r2SCAN+rVV10 predicts that HgIBr (P2_12_12_1, #19) has a V/N of 36.1 Å^3/atom.
r2SCAN meta-GGA predicts that Pt2Sn3Bi3 (R-3, #148) has a V/N of 28.0 Å^3/atom.